First-principles data

Calculations on Ni3P (P63/mmc) with SevenNet-l3i5 (machine-learned potential) yield a formation energy of -0.30 eV/atom. When Ni3P (I-4) is measured, the formation enthalpy is -220 kJ/mol.
Calculations on tantalum nitride (Ta5N6) (P6_3/mcm) with PET-OMat-S (machine-learned potential) yield a formation energy of -1.19 eV/atom.
Calculations on ordered In0.75Al0.25P0.25As0.75 (P3m1) with PET-MAD-S 1.6 (machine-learned potential) yield a formation energy of -0.42 eV/atom.
Calculations on Y3InN4 (R-3m) with WC yield a formation energy of -1.59 eV/atom.
With DFT-LDA, we obtain for Ag5Pb2O6 (P-31m) a formation energy of -0.67 eV/atom.
Calculations on In2AlN3 (R3) with DFT-LDA (remark: doubtful: it includes the strain energy of another functional's geometry) yield a formation energy of -0.80 eV/atom.
Calculations on TiO2-II (Pbcn) with DFT-LDA yield a formation energy of -3.46 eV/atom. When TiO2 (phase not stated) is measured, the formation enthalpy is -938.7 kJ/mol (298 K).
With revPBE+D3, we obtain for Na2O (Pnma) a formation energy of -1.31 eV/atom. In experiments on Na2O (Fm-3m), the formation enthalpy is -414.22 kJ/mol, or -1.431 eV/atom (298.15 K).
Calculations on Li2Co3TaO8 (R-3m) with r2SCAN meta-GGA (remark: doubtful: it includes the strain energy of another functional's geometry) yield a formation energy of -1.95 eV/atom.
Calculations on ordered In0.5Ga0.5N (Pmmn) with rev-vdW-DF2 yield a formation energy of -0.08 eV/atom.
Calculations on ScRh6C2Te2 (Pm) with GGA-PBEsol yield a formation energy of -0.03 eV/atom.
Calculations on In7P4As3 (R3m) with GGA-PBE yield a formation energy of -0.23 eV/atom.
With PBE+D3(BJ), we obtain for BiSe (P21/c) a formation energy of -0.20 eV/atom. Measurements on BiSe (P-3m1) find a formation enthalpy of -46.1 kJ/mol (298.15 K).
With GGA-PBEsol, we obtain for delta-Al3Pd2 (P-3m1) (remark: doubtful: it includes the strain energy of another functional's geometry) a formation energy of -0.79 eV/atom.
Calculations on FeCoNi6 (R-3m) with GGA-PBEsol yield a formation energy of 0.08 eV/atom.
With GGA-PBEsol, we obtain for W2ReS6O3 (Cmmm) a formation energy of -0.65 eV/atom.